First-principles data

rhombohedral CdInAsS (R3m), neutral missing In atom, In-rich chemical potentials / r2SCAN+rVV10 / formation energy of the unrelaxed defect: 4.66 eV
diamond cubic silicon (Fd-3m), Zn–vacancy pair / HSE06 / acceptor ionization energy (0/-): 0.67 eV / (0/-) defect level below the bottom of the conduction band: 0.47 eV / (-/2-) defect level above the top of the valence band: 0.95 eV / (-/2-) defect level below the bottom of the conduction band: 0.19 eV
Sr2HoRuO6 (P21/c), (10-1) surface, ending in O over O and O, from the bulk band edges / r2SCAN (remark: 4f levels left out) / valence band maximum below the vacuum level: 5.39 eV
Sc6WO12 (R-3), (11-20) surface, ending in Sc over O, O, Sc and O, from the bulk band edges / HSE06 / valence band maximum below the vacuum level: 5.95 eV
orthorhombic potassium cuprate(III) (Cmcm), (110) facet, terminated by K over 2 O / r2SCAN / outward shift δz of outer K atoms with respect to mid-slab: -0.11 Å
ThBi2 (P4/nmm), (001) surface, ending in Bi over Th / r2SCAN+rVV10 / outward shift δz of outer Bi atoms with respect to mid-slab: 0.04 Å
wurtzite AlN (P63mc), Li on Al's site next to Y on Al's site / r2SCAN / lowest calculated energy vs. the NN pair (charge -2, separation 4.37 Å): 0.09 eV
Al1.5Sc0.5O3 (R-3c), substitutionally disordered alloy / r2SCAN / mixing energy: 63.6 meV per atom / alloy interaction parameter: 0.848 eV per shared site / density: 3.97 g/cm3 / departure of the cell volume from Vegard's law (positive if larger): 0.5 %
Si5O(PO4)6 (R-3), S on O's site, site 18f at 0.02 0.82 0.41, in the growth that favours it most / r2SCAN with HSE06 band edges (remark: further charges may be stable) / defect formation energy E^f for a mid-gap Fermi level: 0.92 eV
tetragonal BaDy2PdO5 (P4/mbm), missing Dy atom, under the most favorable growth conditions for the defect / r2SCAN with HSE06 band edges (remark: further charges may be stable) / defect formation energy E^f for a mid-gap Fermi level: 0.47 eV
KSb (P21/c), K vacancy, site 4e at 0.24 0.67 0.53 / r2SCAN+rVV10 with HSE06 band edges (remark: further charges may be stable) / unpaired electron count at charge 0: 1 / unpaired electron count at charge -1: 0.00
monoclinic Ba7Ir6O19 (C2/m), (111) facet, terminated by O over Ba, from the bulk band edges / r2SCAN / valence band maximum below the vacuum level: 3.02 eV